DFT results

Crystal; Space group; System; Method; Remark; Intrinsic resistivity at 300 K [μΩ·cm]
RhPd; P4/mmm; -; r2SCAN; -; 8.4
Mo2WAl; Fm-3m; -; PBEsol; -; 18.4
CaCu2P; I-4m2; -; PBEsol; -; 65.6
Hf4SiC2P; P-6m2; -; r2SCAN; -; 36.6
TaNb6Au; Pm-3; -; PBEsol; doubtful; 127.7
BaAu2AgZn2; P-3m1; -; PBEsol; -; 14.1
Mo2SnC; P-6m2; on the lattice of Mo2GaC; PBEsol; -; 25.4
Ru3Ni; Pmm2; -; PBEsol; -; 14.2
TiIr3; Pm-3m; with the lattice vectors of TiNi3; r2SCAN; -; 4.5
Nb4TiCN4; P-6m2; -; PBEsol; -; 23.6
Nb5Mo3; Cmmm; -; r2SCAN; -; 8.7
Ga3AlN3P; P3m1; -; PBEsol; doubtful; 30.8